Task: estimate the the mean of r²SCAN and BEEF-vdW result for O2 on the bare Mo(110) surface.
Answer: O2 dissociation barrier 0.00 eV, O2 dissociative adsorption energy -8.25 eV and work function before O2 arrives 4.71 eV